First-principles data

Hf diffusion along the Σ11 symmetric tilt grain boundary of fcc Cu with boundary plane (113) and tilt axis [1-10] by r2SCAN (remark: this method missed its lab check) → migration barrier of the pair of substitutional Hf and a vacancy on Cu sites (along [1-10]) 1.27 eV, migration barrier of the pair of substitutional Hf and a vacancy on Cu sites (along [33-2]) 1.50 eV